Simulation summary

Crystal & Theory & d(C–C) at the saddle point for the bond being cleaved [Å] & Absolute value of the transition-state imaginary frequency, frozen slab [1/cm] & net charge on the adsorbate at the saddle point (Bader partitioning) [e] & ZPE correction to E$_{a}$,fwd [eV] \\
\hline
decomposition of adsorbed CCCO to adsorbed C2 and adsorbed CO on the Rh(100) surface & rev-vdW-DF2 & 2.01 & 348 & -0.66 & -0.05 \\
the reaction C2H6* → 2 CH3* on Si-terminated Mo5Si3(110) & rev-vdW-DF2 & 2.26 & 744 & -0.19 & -0.13 \\